Compound	Space group	System	Functional	Remark	Result	experimental value
ordered AlAs0.75P0.25	P-43m, No. 215	-	PET-OMat-S (machine-learned potential)	-	formation energy from the elements -0.5 eV per atom	-
ordered GaTe0.5Se0.5	P3m1, No. 156	freestanding sheet, thickness 1 layer	HSE06@PBE	doubtful	electron affinity χ 3.9 eV	-
SiGe	Pm	neutral Ge-on-Si antisite (site 4 of 4), 32-atom cell, Si-rich	SevenNet-l3i5 (machine-learned potential)	-	E_f 0.0 eV	-
Mg2ZnCuO4	Pm, No. 6	-	DFT (r2SCAN)	-	formation energy from the elements -1.9 eV per atom	-
GaBNSb	Pmn21, No. 31	-	DFT (LDA)	-	DOS near EF (about ±0.4 eV) 0.105 states/eV per atom	-
ordered Si0.375Ge0.625	Pmm2, No. 25	neutral V_Ge defect (site 3 of 4), biaxially strained by +0.75% in the (100) plane ({110} in cubic notation), cell of 32 atoms, germanium-rich conditions	DFT (LDA)	doubtful	E_f 3.4 eV	-
PbSi2C3	P63mc, No. 186	neutral V_Pb defect, 36-atom cell, chemical potentials of the pure elements	BLYP	doubtful: it includes the strain energy of another functional's geometry	E_f -2.4 eV	-
Ta3Al5	Pmmm	Sn substituting for Al (site 1 of 4), 5% Sn	DFT-PBE	-	lattice constant a 3.876 Å; lattice parameter b 4.102 Å; c-axis length 8.352 Å; average bond length at the dopant site (12 nearest neighbors) 2.941 Å; relative change in volume per atom 1.263 %	-
SnZrS4	P3m1	As substituting for S (site 7 of 8), 4.17% As	vdW-DF-C09	-	calculated E_gap (HOMO-LUMO) 0.000 eV	-
As2Te3 (arsenic(III) telluride)	C2/m, No. 12	-	r2SCAN+rVV10	-	calculated E_gap (HOMO-LUMO) 0.191 eV	-
TiTa2NbO8	Imm2, No. 44	(010) face, 6.9 Å thick layer	DFT (r2SCAN)	doubtful	total magnetic moment per atom 0.1 μB per atom	-
TiAuCu2	P4/mmm, No. 123	(110) face, 4.5 Å thick layer	BLYP	-	total magnetic moment per atom 0.1 μB per atom	-
GeSi4C	P3m1, No. 156	(11-20) face, 3.6 Å thick layer	DFT-PBEsol	-	average nearest-neighbor distance ⟨dNN⟩ 2.065 Å; film thickness measured between the outermost atomic centers 2.768 Å; shortest interatomic distance d_min 1.788 Å	-
β-GaAlO3	C2/m	(100) surface, 5.9 Å film	DFT-PBE	-	electron affinity χ 3.9 eV	-
ZnTiSb2	R3m, No. 160	freestanding sheet, 4-layer stack	PBE+D3(BJ)	-	energy of cleavage 0.6 J m⁻²	-
NbPt2	Immm, No. 71	(001) face, 8.5 Å thick layer	RPBE	-	DOS near EF (about ±0.2 eV) 1.110 states/eV per atom	-
B2 MnV	-	(110) face, 10.1 Å thick layer	DFT-PBEsol	doubtful	E_surf 3.4 J m⁻²	-
MgAg	R-3m, No. 166	neutral C_i defect, 32-atom supercell	DFT-PBE	-	DOS near EF (about ±0.4 eV) 0.302 states/eV per atom	-
ordered Ge1.5Si1.5N4	C2, No. 5	Al_Si defect (site 2 of 2), sublattice concentration 1/6	DFT (r2SCAN)	-	total spin moment per cell 0.999 μB; largest atomic spin magnetic moment 0.099 μB	-
MoO3 (molybdic oxide)	P6/mmm, No. 191	-	DFT-PBEsol	doubtful	DOS near EF (about ±0.4 eV) 0.120 states/eV per atom	-
ordered LaAl0.75Ga0.25O3	R-3, No. 148	-	MACE-MPA-0 (machine-learned potential)	-	VRH shear modulus G 97.34 GPa; Young's modulus (Voigt–Reuss–Hill average) 248.5 GPa; highest phonon frequency at q = 0 for the cell used in the calculation 704.2 1/cm; alloy formation enthalpy from the R-3c parent compounds LaGaO3 and LaAlO3 3.881 meV/atom; Poisson's ratio (Voigt–Reuss–Hill average) 0.277; longitudinal wave speed cL in a polycrystal 6.944 km s⁻¹	-
Ti3CN2	I4/mmm, No. 139	neutral V_Ti defect (next to 4 C and 2 N), 30-atom supercell	DFT-PBEsol	-	DOS near EF (about ±0.4 eV) 0.313 states/eV per atom	-
ordered Hf0.5Zr0.5N	P-6m2, No. 187	(11-20) face, 4.7 Å thick layer	revPBE	-	work function 3.0 eV	-
rock-salt indium(III) nitride	Fm-3m, No. 225	-	PET-OMAD-S (machine-learned potential)	-	formation energy from the elements 0.1 eV per atom	InN (wurtzite, P63mc): formation enthalpy -17.6 kJ/mol (298 K)